DFT results

monoclinic Ti2Ni2SiGe (P21/m), 2/2 SL | DFT-PBEsol | cell volume per atom: 13.1 Å³ per atom
tetragonal Mn2FeIr2CoAlGa (P-4m2), 2/2 SL | DFT-PBEsol | cell volume per atom: 12.4 Å³ per atom